At the r2SCAN+D3(BJ)-ATM level, N substituting for O (site 2 of 4) in Ba2Sc2O5 (C2/c) (1 in 20) shows a net spin magnetic moment per cell of 1 Bohr magnetons and a highest spin magnetic moment among all atomic sites of 0.722 Bohr magnetons.
According to DFT-PBEsol, Te substituting for B in Mg3BN3 (P63/mmc) (1 in 6) has a net spin magnetic moment per cell of 1 Bohr magnetons and a highest spin magnetic moment among all atomic sites of 0.166 Bohr magnetons.
At the DFT-HSE06 level, a neutral Sb vacancy (V_{Sb}) (8-fold site) in RbMg4Sb3 (#123) (32-atom cell) (remark: doubtful) shows a net spin magnetic moment per cell of 0.500 Bohr magnetons and a highest spin magnetic moment among all atomic sites of 0.007 Bohr magnetons.
According to r2SCAN+rVV10, a Co substitutional on W (Co_{W}) in CaWO4 (#15) (1 in 4) has a net spin magnetic moment per cell of 3 Bohr magnetons and a highest spin magnetic moment among all atomic sites of 1.668 Bohr magnetons.
At the rMS-RPBEl level, a neutral Ba vacancy (V_{Ba}) (site 4 of 4) in Ba7Sb4O (#12) (36-atom cell) shows a net spin magnetic moment per cell of 2 Bohr magnetons and a highest spin magnetic moment among all atomic sites of 0.139 Bohr magnetons.
According to r2SCAN+D4, a neutral Ba vacancy (site 2 of 3) in Ba3CaTe4 (P2/c) (32-atom cell) (remark: doubtful: the moment doesn't fit the electron count, so bands are partly filled on this k-mesh) has a net spin magnetic moment per cell of 1.518 Bohr magnetons and a highest spin magnetic moment among all atomic sites of 0.176 Bohr magnetons.
According to DFT-PBEsol, a Li substitutional on Be (Li_{Be}) in K2SrBe2F8 (#166) (1 in 8) has a net spin magnetic moment per cell of 1 Bohr magnetons and a highest spin magnetic moment among all atomic sites of 0.111 Bohr magnetons.
At the DFT-PBEsol level, a Li substitutional on Si (Li_{Si}) in hexagonal CrSi2 (1 in 18) (remark: doubtful) shows a net spin magnetic moment per cell of 0.217 Bohr magnetons and a highest spin magnetic moment among all atomic sites of 0.050 Bohr magnetons.
At the DFT-r2SCAN level, an Au substitutional on Ti (Au_{Ti}) in tetragonal SrTiO3 (1 in 8) (remark: doubtful) shows a net spin magnetic moment per cell of 0.111 Bohr magnetons and a highest spin magnetic moment among all atomic sites of 0.049 Bohr magnetons.
At the r2SCAN+D4 level, a Bi substitutional on Te (Bi_{Te}) in Ga2Se2Te (#109) (1 in 6) shows a net spin magnetic moment per cell of 1 Bohr magnetons and a highest spin magnetic moment among all atomic sites of 0.359 Bohr magnetons.
According to DFT-PBEsol, a neutral P vacancy (V_{P}) (next to 1 B) in Ga3Al2B3P8 (#16) (32-atom cell) (remark: doubtful) has a net spin magnetic moment per cell of 0.325 Bohr magnetons and a highest spin magnetic moment among all atomic sites of 0.030 Bohr magnetons.
According to TASK, a Nb substitutional on Mo (Nb_{Mo}) in CaMoO4 (#141) (1 in 6) has a net spin magnetic moment per cell of 1 Bohr magnetons and a highest spin magnetic moment among all atomic sites of 0.215 Bohr magnetons.